Computed values

| formula | symmetry | system | functional | remark | result |
|---|---|---|---|---|---|
| Ba$_{3}$TiS$_{5}$ | I4/mcm, no. 140 | sulfur interstitial, growth conditions giving the lowest defect formation energy | r²SCAN+rVV10 with HSE06 band edges | - | midgap formation energy 0.79 eV |
| Sr$_{7}$Zr(BO$_{3}$)$_{6}$ | R$\bar{3}$, no. 148 | chromium dopant on a zirconium site | r²SCAN with HSE06 band edges | - | (−/2−) defect level above the top of the valence band 5.15 eV; (−/2−) defect level below the bottom of the conduction band 0.71 eV |
| C15 HfCo2 | Fd-3m | (100) surface, ending in 2 Co over Hf | r²SCAN | - | electron work function 4.2 eV |
| quartz-type BAsO$_{4}$ | - | beryllium dopant on a boron site | r²SCAN with HSE06 band edges | further charges may be stable | number of unpaired electrons in the 0 charge state 1; number of unpaired electrons in the -1 charge state 0.00 |
| InAlS3 | Cmc21 | - | r²SCAN+rVV10 | - | vertical distance between the top and bottom atoms of a layer 6.62 Å; interlayer d-spacing of the bulk 9.06 Å; closest atomic contact between neighboring layers 3.71 Å |
| AgCuCdSiTe$_{4}$ | I$\bar{4}$, no. 82 | (101) surface, top layer a half layer of Cd, then Te | r²SCAN+rVV10 | - | mean surface energy γ 0.48 J m⁻²; azimuthally averaged mean surface stress (tensile > 0) -0.1 N/m |
| La$_{2}$SbTe | P4/mmm, no. 123 | vacancy-mediated lanthanum self-diffusion, path: the easiest | r²SCAN+rVV10 on a learned potential's paths | - | E$_{m}$ 2.38 eV |
| YMgAlSe$_{4}$ | Imma, no. 74 | lithium dopant on a magnesium site, growth conditions giving the lowest defect formation energy | r²SCAN+rVV10 with HSE06 band edges | further charges may be stable | midgap formation energy 0.86 eV |
| Ag4CdSi2S7 | Cc | P on Si's site, site 4a at 0.14 0.19 0.72 | r²SCAN with HSE06 band edges | - | (+/0) defect level above the top of the valence band 1.41 eV; (+/0) defect level below the bottom of the conduction band 0.97 eV; (0/−) defect level above the top of the valence band 1.42 eV; (0/−) defect level below the bottom of the conduction band 0.96 eV |
| Cs$_{2}$PdBi$_{2}$ | Cmcm, no. 63 | (110) surface, top layer Cs, then Bi and Cs | r²SCAN+rVV10 | - | direction-averaged surface stress (tensile positive) 0.3 N/m |
| Sn3O4 | P42/mbc | C on O's site, site 8h at 0.1 0.62 0, in the growth that favours it most | r²SCAN with HSE06 band edges | further charges may be stable | midgap formation energy 3.29 eV |
| MgTe$_{1-x}$Se$_{x}$ (x = 0.889) | F$\bar{4}$3m, no. 216 | randomly substituted solid solution | r²SCAN+rVV10 | - | average nearest-neighbor distance d(Mg–Te) 2.75 Å; average nearest-neighbor distance d(Mg–Se) 2.57 Å |